Calculated properties

bare zinc-blende ZnS(110), S atom (bonded to H and C, and to Zn of the surface) of intact adsorbed EtSH, surface concentration Γ = 0.82 nm⁻² / HSE06 ΔSCF on r²SCAN+rVV10 geometries (remark: its lab check passed, but had no case like this) / S 2p3/2 core-level binding energy (CLBE, from the surface's pre-adsorption vacuum level, aligned to one measured peak) 169.17 eV / S 2p3/2 CLS relative to the substrate component 2.12 eV
alpha-Al2O3 [R-3c, No. 167], germanium–lanthanum defect pair (GeAl–LaAl), charge 0, spin 1/2, about C1 symmetry, nucleus: Ge with 6 O at 1.94 to 2.15 Å, part of the defect and with the most spin / r²SCAN on HSE06 geometries (remark: this charge is never the stable one) / nuclear quadrupole coupling constant C_Q of ⁷³Ge 17.9 MHz / atomic spin population (Voronoi partitioning) 0.401 electrons
PH* + * → H* + P* on Si-terminated Mo5Si3(110), with * a surface site / optB88-vdW//rev-vdW-DF2 (remark: the same calculation in rev-vdW-DF2 missed its lab check; the barrier may be too low, as DFT didn't follow the whole path) / E_a from the adsorbed reactant 0.20 eV
MoSi2 [I4/mmm], interstitial Si / RPBE (remark: the same calculation in r2SCAN missed its lab check on diffusion in compounds; may not be converged with the cell's size) / Q⊥c (formation plus migration), stoichiometric crystal at 300 °C 5.20 eV
F-43m phase of BAs with Mg-for-B substitution at 6.25% of the B positions (doping level 2.3×10²¹ cm⁻³), neutral dopants in a periodic supercell, undoped r2SCAN lattice parameters, without SOC / TASK on r²SCAN geometries (remark: not checked against measurements) / E_F depth below E_V (undoped host in the RBA, same hole density p) 0.669 eV / N(E_F) of the undoped host with rigid bands at the same hole concentration 5.8e+21 per eV per cm³
zinc-blende CdTe, lead-for-cadmium substitution (PbCd), net magnetization 1 μB (q = +1), 0 μB (q = 0) / DD-r²SCAN (remark: such barriers missed their lab check, and real ones can be far lower) / Marcus barrier for electron capture in charge state +1 1.21 eV / classical hole capture barrier at charge 0 from the configuration coordinate diagram 0.20 eV / hole capture barrier from Marcus theory (initial charge state 0) 0.13 eV
SiO2 on Si0.75Ge0.25(001) biaxially strained to the Si lattice constant, Ge atom (bonded to 3 Si at 2.41 to 2.53 Å and 1 Ge at 2.43 Å; 3.6 Å from the defect's centre; 6.5 Å into the Si0.75Ge0.25 from the other interface) at a Si vacancy (charge 0; 8.9 Å into the Si0.75Ge0.25 from the interface) in a stack / HSE06 ΔSCF (remark: atoms' shifts narrowly missed their lab check; one small model of the interface; the alloy is an ordered stand-in) / Ge 2p core-level shift relative to the same atom in the defect-free structure 0.03 eV
bare α-MoO3(010), ligand transfer O* + SOBr2 → O-SOBr* + Br*, which hands Br to a top Mo atom (originally bonded to 6 O), 1.29 nm² cell / RPBE//r²SCAN+rVV10 (remark: not checked against measurements; a higher saddle may lie on the way; a lower path may exist; the slab may be too thin) / intrinsic barrier from the adsorbed state 2.16 eV / E_TS − E_separated reactants 2.51 eV / reverse activation barrier, E_a,rev 0.38 eV / overall barrier height, max(E_j − E_i) for state j after state i 2.51 eV
amorphous InGaZnO4 with a surface OH density of 6.9 nm⁻², N atom (in C12H33N4Zr; bonded to 2 C and Zr, and to Ga of the surface) of reacted Zr(NEtMe)4 (turned into C12H33N4Zr (with H from the slab, on Ga and O)), surface concentration Γ = 0.43 nm⁻² / r²SCAN ΔSCF on r²SCAN+rVV10 geometries (remark: its lab check passed, but had no case like this; one small patch, and a learned potential made the glass; the surface is metastable, as it has a lower form; other products may be lower) / N 1s core-level binding energy (CLBE, from the surface's pre-adsorption vacuum level, aligned to one measured peak) 402.98 eV
amorphous SiO2 on amorphous InGaZnO4 (model 2), Zn atom (bonded to 4 O at 1.84 to 2.14 Å; 3.5 Å from the defect's centre; 1.6 Å into the amorphous InGaZnO4 from the interface) at an O vacancy with added H (charge +1; 0.1 Å into the amorphous SiO2 from the interface) in a stack / HSE (remark: one small model of the interface; includes a wider rearrangement of the stack) / zinc partial atomic charge (IAO scheme, ground state) 1.53 e
cubic zirconium carbide ZrC [Fm-3m, No. 225], Mn_i diffusion / RPBE on r²SCAN geometries / Mn magnetic moment at the saddle point 0.44 Bohr magnetons
diamond cubic Si, gallium–nickel defect pair (Ga_Si–Ni_i), net magnetization 1 μB (q = 0), 0 μB (q = -1) / HSE06 + one-dimensional multiphonon theory (remark: other routes probably dominate; depends on where the coupling is taken; such values missed their lab check badly, and real capture can be far faster) / direct NMP electron capture cross section, 300 K, charge state 0 1.4e-20 cm² / direct NMP electron capture cross section, 150 K, charge state 0 1.1e-22 cm² / direct NMP electron capture cross section, 450 K, charge state 0 1.9e-19 cm² / C_n (300 K, direct multiphonon capture, defect charge q = 0 before capture) 2.9e-13 cm³/s / thermal activation energy of σ_n near 300 K, electron capture at q = 0 0.18 eV
reaction Ru(C2H5)Cp(CO)2* + O* → Ru(cyclo[CCHCHCHCH])(C2H5)(CO)2* + OH* on Ru(10-15) precovered with 5.9 O per nm², surface cell area 1.69 nm² / harmonic transition-state theory on rev-vdW-DF2 (remark: this method missed its lab check on clean surfaces' barriers; the layer rearranges into a higher form than its reference, and a lower one may exist; the barrier may be far too high, as the path may not begin at the reactant's lowest pose; the search may have missed a lower arrangement of the layer; may be too fast, as any rise to the separated fragments isn't counted) / log₁₀(k_1/s⁻¹), forward step, per site with θ = 1 for each adsorbed reactant, T = 200 °C -6.0 / log₁₀(k_1/s⁻¹), forward step, per site with θ = 1 for each adsorbed reactant, T = 300 °C -2.5 / log₁₀(k_1/s⁻¹), forward step, per site with θ = 1 for each adsorbed reactant, T = 400 °C 0.0
a-InGaZnO (In:Ga:Zn = 1:4:1), O atom (bonded to 2 In and 1 Ga at 1.87 to 2.15 Å), quenched sample no. 5, free of defects / HSE06 on r²SCAN geometries (remark: such values missed their lab check; a learned potential made the glass) / ¹⁷O NMR quadrupolar coupling parameter C_Q 7.14 MHz
a-InGaZnO (In:Ga:Zn = 3:2:1), O atom (bonded to 2 In and 1 Ga; 2.97 Å from the defect) at an O vacancy (charge 0; the missing O was bonded to 4 In; nearest metals In at 1.7 Å, In at 2.1 Å, In at 2.1 Å, In at 2.3 Å and Ga at 3.3 Å) / HSE06 on r²SCAN geometries (remark: such values missed their lab check; a learned potential made the glass) / ¹⁷O NMR quadrupolar coupling parameter C_Q 5.46 MHz
V_O near the a-HfO2/1L-MoS2 interface, site with bonds to 4 Hf in the amorphous HfO2 layer, 3.0 Å from interface 2, E_F at the top of the monolayer MoS2 valence band, with respect to O2 molecules / HSE06+D3(BJ) (remark: one site in one model; not checked against measurements) / E_form(q = +1) 3.71 eV / E_form(q = 0) 6.51 eV
acetic acid/Nb(110) adsorption system with a clean substrate surface, molecular adsorption, coverage 0.81 nm⁻² / rev-vdW-DF2 (remark: at best metastable, as a reacted form is lower in r2SCAN+rVV10) / shortest interfacial C-Nb bond, adsorbate C to substrate Nb 2.26 angstrom
wurtzite AlN with Mg on 25% of the cation sites and Sn on 25% of the cation sites, stress-free, one quasi-random Al24Mg12Sn12N48 cell, uniform polarization reversal through the layered hexagonal structure / LDA (remark: not checked against measurements) / polarisation switching barrier 181.5 meV per formula unit / end-point energy difference of the switching path (final minus initial) at fixed dopant arrangement 0.4 meV per formula unit / P_s along c (ΔP/2) 122.9 μC/cm2
gaseous BaBr, name: barium monobromide / binary-encounter-Bethe (BEB) theory on Hartree-Fock orbitals with an ωB97M-V threshold (remark: this method missed its lab check; too low, as an outer core shell is left out) / peak electron-impact total ionization cross section (TICS) 11.3 Å²
amorphous Ga2O3, Ga atom (bonded to 5 O at 1.84 to 2.23 Å), defect-free, quenched sample 8 / r²SCAN (remark: such values missed their lab check; a learned potential made the glass) / ⁷¹Ga quadrupole coupling constant (C_Q) 16.1 MHz / electric field gradient asymmetry parameter 0.41
heavily doped CdTe (F-43m) with 6.25% substitution of Cd by In ([In] = 9.0×10²⁰ cm⁻³), neutral dopants in a periodic supercell, lattice constants fixed at the undoped r2SCAN+rVV10 values, without SOC / TASK on r²SCAN geometries (remark: not checked against measurements; its carriers are neither clearly free nor bound; the conduction band edge is ill-defined) / change in energy on doping of the lowest component of the split majority-spin conduction band edge -0.546 eV / spectral weight carried by the lowest component of the split majority-spin conduction band edge 61 % / ΔE on doping (2nd-lowest sublevel of the split CB edge, majority spin) 0.489 eV / spectral weight of the second-lowest level into which the conduction band edge splits, majority spin 37 %
gas-phase abstraction from SiHCl3 by atomic oxygen to form SiCl3 and OH / transition-state theory with Eckart tunneling on PW6B95-D3(BJ)//ωB97X-D3(BJ) / base-10 logarithm of the limiting high-pressure rate constant k_∞ in cm³ molecule⁻¹ s⁻¹ at 100 °C -11.4 / base-10 logarithm of the limiting high-pressure rate constant k_∞ in cm³ molecule⁻¹ s⁻¹ at 200 °C -11.5 / base-10 logarithm of the limiting high-pressure rate constant k_∞ in cm³ molecule⁻¹ s⁻¹ at 300 °C -11.5 / base-10 logarithm of the limiting high-pressure rate constant k_∞ in cm³ molecule⁻¹ s⁻¹ at 400 °C -11.5
IrCl(CO)3 on the Si-terminated IrSi(011) surface (axes b < a < c) with a precoverage of 7.6 Cl per nm², surface cell area 1.57 nm² / rev-vdW-DF2 (remark: a bond is so stretched that an adsorbate may be little more than its pieces; the layer rearranges into a higher form than its reference, and a lower one may exist; an adsorbed state may be short-lived; it may split as it lands) / Bader charge on the adsorbate (net) -0.80 e / adsorption-induced work function change -0.09 eV / maximum harmonic vibrational wavenumber of the adsorbate 2046 1/cm
CH3CH(CH2)NCHCNC(CH3)CH3 adsorbed on Co/Si-terminated CoSi2(110) / RPBE//rev-vdW-DF2 (remark: the same calculation in rev-vdW-DF2 missed its lab check) / formation energy (gas-phase references: CH4, NH3, H2) 10.10 eV
gas-phase reaction HfCp2Cl2 + Si(NH2)4 → Hf(NHSi(NH2)3)Cp2Cl + HCl, second reactant: a molecular model of an amino group; surface modeled: silicon nitride / PW6B95-D3(BJ) on a saddle from the learned potential OrbMol-v2 (remark: not checked against measurements; DFT didn't confirm this saddle) / saddle-point electronic energy on the singlet PES relative to the reactant asymptote 43.4 kJ/mol
cubic aluminum nitride AlN [F-43m, No. 216], mode I cleavage on (100), cleaved between atomic layers 1.09 Å apart, one surface N-terminated and the other Al-terminated / r²SCAN (remark: on a k-mesh that may miss the band edges) / calculated energy gap E_g with the separation across the cleavage plane rigidly increased by 0.15 Å 3.45 eV / calculated energy gap E_g with the separation across the cleavage plane rigidly increased by 0.3 Å 2.34 eV / calculated energy gap E_g with the separation across the cleavage plane rigidly increased by 0.45 Å 1.24 eV / calculated energy gap E_g with the separation across the cleavage plane rigidly increased by 0.6 Å 0.26 eV / calculated energy gap E_g with the separation across the cleavage plane rigidly increased by 0.66 Å 0.00 eV / calculated energy gap E_g with the separation across the cleavage plane rigidly increased by 0.8 Å 0.00 eV
a-InGaZnO (In:Ga:Zn = 5:1:3), O atom (bonded to 2 In and 1 Zn; 3.65 Å from the defect) at interstitial H (charge +1; as a hydroxyl; nearest metals In at 2.5 Å, Ga at 2.5 Å, Zn at 2.9 Å, In at 2.9 Å and In at 3.1 Å) / LAK on r²SCAN geometries (remark: such values missed their lab check; a learned potential made the glass; includes a lasting rearrangement of the glass) / ¹⁷O NMR quadrupolar coupling parameter C_Q 5.21 MHz
wurtzite GaN [P63mc], B on Ga's site next to a vacancy of N, net spin 1 μB at charge +2 and 0 μB at charge +1, in a metastable form at charge +1 / HISS (remark: one charge is never the lowest (negative U); such values missed their lab check) / photoluminescence linewidth at 0 K for recombination of a conduction-band electron with the defect in charge state +2 0.43 eV
RuCl2(CO)3* → RuCl(CO)3* + Cl* step on RuAl(100) with Al termination and 3.7 Cl per nm² preadsorbed, surface cell area 1.07 nm² / harmonic transition-state theory on r²SCAN+rVV10//rev-vdW-DF2 (remark: the same calculation in rev-vdW-DF2 missed its lab check on clean surfaces' barriers; the barrier may be too high, as the path starts above the reactants' lowest state; the search may have missed a lower arrangement of the layer; may be too fast, as any rise to the separated fragments isn't counted) / base-10 logarithm of the forward reaction rate constant in s⁻¹ at 200 °C 2.1 / base-10 logarithm of the forward reaction rate constant in s⁻¹ at 300 °C 3.9 / base-10 logarithm of the forward reaction rate constant in s⁻¹ at 400 °C 5.2 / log10 of the reactive uptake coefficient at 300 °C, excluding site blocking by the layer 0.0
heavily Cl-doped In2O3 (Ia-3) with 1.04% substitution on the O sublattice (4.8×10²⁰ cm⁻³), neutral dopants in a periodic supercell, undoped r2SCAN lattice parameters, without SOC / LAK on r²SCAN geometries (remark: not checked against measurements) / ΔE_V on doping (host-core aligned) -0.015 eV / band-unfolding weight of the VBM state 97 % / atom-projected weight of Cl at the valence band edge E_V 0.1 % / conduction-band shift ΔE_c relative to the undoped crystal, aligned at the host cores -0.002 eV / CBM spectral weight 99 % / fraction of the conduction band edge state on chlorine 0.4 %
fluorinated monoclinic HfO2(001), with 7.6 bridging F per nm², Zn atom (bonded to 2 C, and to O of the surface) of intact adsorbed ZnEt2, coverage 0.95 per nm² / HSE06 ΔSCF on r²SCAN+rVV10 geometries (remark: its lab check passed, but had no case like this; one of several forms of this termination; the surface is metastable, as it has a lower form; its calibration, in a metal, may not carry over) / Zn 2p3/2 core-level binding energy (CLBE, from the surface's pre-adsorption vacuum level, aligned to one measured peak) 1027.32 eV
(111) surface of iridium with 25% of its fcc hollows occupied by oxygen in a 2×2 superstructure, Sn atom (bonded to 4 Cl, and to Ir of the surface) of intact adsorbed SnCl4, surface concentration Γ = 0.98 nm⁻² / r²SCAN ΔSCF on r²SCAN+rVV10 geometries (remark: not checked against measurements; at best metastable, as a reacted form is lower) / E_B(Sn 3d5/2) + Φ(adsorbate-free surface) − E_B(Sn 3d5/2 of Sn bonded to 4 Cl in gas-phase SnCl4) -3.45 eV / initial-state Sn 3d5/2 binding energy shift (vs. Sn bound to 4 Cl in gaseous SnCl4, work function of the adsorbate-free surface added) -0.71 eV / final-state (FS) term of the Sn 3d5/2 CLS (ref. Sn bound to 4 Cl in SnCl4 gas, adsorbate-free surface WF added) -2.74 eV